DFT results

Task: estimate the r²SCAN result for SrB2O4 [Cccm].
Answer: ΔE(VB1–VB2) 0.02 eV

Q: What does r2SCAN+rVV10 give for ZrP2S7 [Fddd]?
A: The ΔE(VB1–VB2) is 0.02 eV.

Q: What does r2SCAN+rVV10 give for cesium arsenide [P6₃cm]?
A: The ΔE(VB1–VB2) is 0.00 eV.

Task: estimate the r²SCAN result for Ba5SrO6 [C2/m].
Answer: ΔE(VB1–VB2) 0.04 eV